## MnAu2Ag6 [P-1], +2% uniaxial strain along [100]
GGA-PBEsol results
total magnetic moment per atom: 0.5 μB per atom

## Ba2SrRuO6 [I4/m]
HSE results
total magnetic moment per atom: 0.2 μB per atom

## AsNi2GaO6 [R3], on the lattice of SbNi2GaO6
HSE results
total magnetic moment per atom: 0.0 μB per atom

## CrNi5 [Cmmm]
r2SCAN+rVV10 results
total magnetic moment per atom: 0.8 μB per atom

## Na2ScCrO4 [P2/m]
HSE12s results
total magnetic moment per atom: 0.4 μB per atom

## Fe2PtCoNi4 [P4/mmm]
HSE results
total magnetic moment per atom: 1.5 μB per atom

## FePt6Ni [P4/mmm]
HLE17 results
total magnetic moment per atom: 0.2 μB per atom

## Pu2Pt2Sn [P4/mbm]
r2SCAN-L results
total magnetic moment per atom: 2.0 μB per atom